DFT results

Q: What does r2SCAN give for BaNb₃O₈ [C2/m]?
A: The mean distance from the Nb site to its first shell of neighbours is 1.925 Å.